Simulation summary

- Bi4AuPd [#14]: r²SCAN+rVV10 plasma frequency 4.50 eV, rms Fermi velocity 6.52 ×10⁵ m/s, resistivity times mean free path 16.7 ×10⁻¹⁶ Ω m², lowest plasma frequency 4.45 eV, highest plasma frequency 4.55 eV, resistivity times mean free path along best axis 16.4 ×10⁻¹⁶ Ω m²
- Tl3Mg2ZnF9 [P-3m1]: DFT (r2SCAN) energy of formation -2.8 eV per atom
- Zn2Rh2LaB [#123]: DFT (r2SCAN) resistivity times mean free path along worst axis 30.5 ×10⁻¹⁶ Ω m²
- Ac3GeSe2 [Immm]: r²SCAN+rVV10 interband ε2 (3 eV) 5.5, interband ε2 (5 eV) 7.6
- Ga2Pt2CoMnTi2 [#115]: DFT (r2SCAN) volume 14 Å³ per atom
- Li4GaCr3O8 [P2/m]: r²SCAN+U largest spin moment within a sphere 2.43 μB
- Ir3Mn [#221]: DFT (r2SCAN) wavelength (dip in reflectance) 560 nm, reflectance (dip in reflectance) 66 %
- Ba2RuO2Se2 [C2/m]: DFT (r2SCAN) electron density of states mass 3.2 m_e, effective density of conduction states at 300 K 1.5e+20 per cm³, distance to the next conduction band of its spin 0.26 eV, hole mass 1.9 m_e, hole density of states mass 5.5 m_e, effective density of valence states at 300 K 3.2e+20 per cm³